Na2HfO3 (C2/c); PBEsol+U; average electron effective mass: 0.49 m_e
YTlSTe (R3m, #160); DFT-LDA; average electron effective mass: 0.87 m_e
Sb2Te5 (Fdd2); HSE06 hybrid DFT; average electron effective mass: 0.53 m_e
Mg2Zn3S2Se3 (R3m, #160); DFT (PBEsol); average electron effective mass: 0.15 m_e